Simulation summary

InLaF4 (C2/c, no. 15); PBEsol (remark: doubtful); harmonic average of the effective mass of holes over crystal directions 1.422 m_0
PbCd2SrTeSe3 (Pm, no. 6); vdW-DF3-opt1; harmonic average of the effective mass of holes over crystal directions 0.468 m_0
BiScLi2Te4 (P2/m, no. 10); rev-vdW-DF2; harmonic average of the effective mass of holes over crystal directions 0.215 m_0; shear modulus (VRH average) 21.86 GPa; isotropic Young's modulus in the Voigt–Reuss–Hill (VRH) scheme 54.50 GPa; Poisson's ratio (Hill) 0.247; v_L (polycrystal) 3.371 km/s
filled β-cristobalite-type TaCsN2 (Fd-3m, no. 227); LAK (remark: doubtful); harmonic average of the effective mass of holes over crystal directions 0.548 m_0
Sn2SrN2 (R-3m, no. 166); rev-vdW-DF2; harmonic average of the effective mass of holes over crystal directions 0.259 m_0; shear modulus (VRH average) 26.65 GPa; isotropic Young's modulus in the Voigt–Reuss–Hill (VRH) scheme 65.92 GPa; C11 133.2 GPa; C12 44.17 GPa
ZnMg6O7 (I4/mmm, no. 139); mBJ; harmonic average of the effective mass of holes over crystal directions 0.972 m_0
BiSb3S4Br4 (P1, no. 1); rVV10; harmonic average of the effective mass of holes over crystal directions 0.969 m_0; shear modulus (VRH average) 11.20 GPa; isotropic Young's modulus in the Voigt–Reuss–Hill (VRH) scheme 29.19 GPa; ω_max(Γ) of the simulation cell 292.9 cm-1; alloy formation enthalpy from the C2/m parent compounds SbSBr and BiSBr -2.619 meV/atom; Poisson's ratio (Hill) 0.303
ZrIn2ZnN4 (I-4, no. 82); r²SCAN+D3(BJ) (remark: doubtful); harmonic average of the effective mass of holes over crystal directions 1.784 m_0
BaAgBiSe3 (P21/m); SCAN+rVV10; harmonic average of the effective mass of holes over crystal directions 1.314 m_0
HgBeS2 (Cm, no. 8); PBEsol; harmonic average of the effective mass of holes over crystal directions 0.377 m_0; shear modulus (VRH average) 32.59 GPa; isotropic Young's modulus in the Voigt–Reuss–Hill (VRH) scheme 85.38 GPa; Poisson's ratio (Hill) 0.310; v_L (polycrystal) 4.434 km/s
AuCs2F (R-3m, no. 166); r²SCAN-L; harmonic average of the effective mass of holes over crystal directions 2.673 m_0
SnZn2Se4 (P-42m, no. 111); OFR2; harmonic average of the effective mass of holes over crystal directions 0.288 m_0
AlInBeSe2S2 (C2, no. 5); r²SCAN (remark: doubtful); harmonic average of the effective mass of holes over crystal directions 0.606 m_0
ScZn3GaO6 (R3m); LDA; harmonic average of the effective mass of holes over crystal directions 1.033 m_0
AgCdAlS3 (Cm); TASK (remark: doubtful); harmonic average of the effective mass of holes over crystal directions 1.298 m_0
PbSnAlNaO6 (R3, no. 146); r²SCAN (remark: doubtful); harmonic average of the effective mass of holes over crystal directions 3.112 m_0
VZnAgO4 (I-4, no. 82); r²SCAN (remark: doubtful); harmonic average of the effective mass of holes over crystal directions 5.766 m_0
SnCaAs2 (I-42d, no. 122); AK13; harmonic average of the effective mass of holes over crystal directions 0.830 m_0
ordered Cs1.5Rb0.5AuSb (Pm, no. 6); PBEsol; harmonic average of the effective mass of holes over crystal directions 1.158 m_0; shear modulus (VRH average) 5.36 GPa; isotropic Young's modulus in the Voigt–Reuss–Hill (VRH) scheme 14.35 GPa; Poisson's ratio (Hill) 0.339; v_L (polycrystal) 1.929 km/s
BaMg3C4N8 (R-3m); PBEsol; harmonic average of the effective mass of holes over crystal directions 0.894 m_0; shear modulus (VRH average) 24.82 GPa; isotropic Young's modulus in the Voigt–Reuss–Hill (VRH) scheme 67.65 GPa; C11 117.2 GPa; C12 42.20 GPa; C13 54.94 GPa
ZnCu2Cl4 (I-42m, no. 121); r²SCAN; harmonic average of the effective mass of holes over crystal directions 1.970 m_0; shear modulus (VRH average) 9.83 GPa; isotropic Young's modulus in the Voigt–Reuss–Hill (VRH) scheme 26.14 GPa; C11 31.61 GPa; C12 19.69 GPa
ScGe2NbO8 (I-4, no. 82); rMS-RPBEl (remark: doubtful); harmonic average of the effective mass of holes over crystal directions 1.575 m_0
VLiNaKSe4 (I-4, no. 82); r²SCAN-L; harmonic average of the effective mass of holes over crystal directions 0.984 m_0
GaCo2Nb2Sb (I-42d, no. 122); r²SCAN; harmonic average of the effective mass of holes over crystal directions 0.570 m_0
Sr2CsO6I (R3, no. 146); TASK (remark: doubtful); harmonic average of the effective mass of holes over crystal directions 5.508 m_0
AlGe3C3N (Pm); PBEsol; harmonic average of the effective mass of holes over crystal directions 0.469 m_0; shear modulus (VRH average) 138.6 GPa; isotropic Young's modulus in the Voigt–Reuss–Hill (VRH) scheme 332.9 GPa; ω_max(Γ) of the simulation cell 770.7 cm-1; Poisson's ratio (Hill) 0.201; empirically estimated Vickers hardness 20.93 GPa
WZnN2 (P63/mmc, no. 194); LDA (remark: doubtful: the gap is so narrow that the bands may be inverted); harmonic average of the effective mass of holes over crystal directions 0.666 m_0
YCuSrSe3 (P21/m, no. 11); PBEsol (remark: doubtful); harmonic average of the effective mass of holes over crystal directions 0.720 m_0
Cs4Zn4As3P (Imm2); PBEsol; harmonic average of the effective mass of holes over crystal directions 0.111 m_0; shear modulus (VRH average) 23.15 GPa; isotropic Young's modulus in the Voigt–Reuss–Hill (VRH) scheme 56.73 GPa; ω_max(Γ) of the simulation cell 304.0 cm-1; alloy formation enthalpy from the P63/mmc parent compounds CsZnP and CsZnAs 2.738 meV/atom; Poisson's ratio (Hill) 0.225
KInW2O8 (P-3m1); optB88-vdW (remark: doubtful); harmonic average of the effective mass of holes over crystal directions 2.820 m_0
GaTaO4 (I41md); HLE17; harmonic average of the effective mass of holes over crystal directions 2.163 m_0
Na2LiNb3O6 (Cm); r²SCAN; harmonic average of the effective mass of holes over crystal directions 0.725 m_0; ω_max(Γ) of the simulation cell 637.5 cm-1; alloy formation enthalpy from the R3m parent compounds LiNbO2 and NaNbO2 18.40 meV/atom